First-principles data

orthorhombic Mg3HgO4 (Cmmm, #65), -2.25% biaxial strain in the (100) plane, other dimensions held
functional: GGA-PBE
computed E_g: 0.86 eV

rhombohedral ScInN2 (R-3m, #166)
functional: r²SCANh
computed E_g: 2.99 eV

monoclinic HfSSe (P2/m, #10), +2.25% biaxial strain in the (100) plane, other dimensions held
functional: LDA (VWN)
computed E_g: 0.39 eV

w-boron nitride, +1.5% biaxial strain in the (0001) plane
functional: GW (G0W0@PBE)
computed E_g: 6.86 eV
measured: unstrained BN (hexagonal, P63/mmc): band gap = 5.9 eV (direct)

tetragonal barium iron tantalate (P4/mmm, #123), -4.5% uniaxial strain along [110]
functional: SCAN
remark: not the ground state
computed E_g: 0.00 eV

monoclinic B2NAs (Pm, #6), +1.5% shear strain between [001] and [010]
functional: optB88-vdW
computed E_g: 0.00 eV

hexagonal BaCaO2 (P-6m2, #187)
functional: HSE06@PBE
computed E_g: 4.22 eV

tetragonal GaAl2P3 (I-4m2, #119), on the lattice of GaAl2As3
functional: WC
computed E_g: 1.51 eV

orthorhombic RuIr3Si8 (Cmmm, #65)
functional: TPSS
computed E_g: 0.00 eV

trigonal Cd2HgF6 (P-3m1, #164), +3% biaxial strain in the (0001) plane, other dimensions held
functional: HSE06@PBE
computed E_g: 3.88 eV

AlNbCSi (R3m)
functional: vdW-DF-cx
computed E_g: 0.00 eV

calcite-type FeBO3 (R-3c), spins alternating (0001) planes
functional: HSE03
computed E_g: 3.24 eV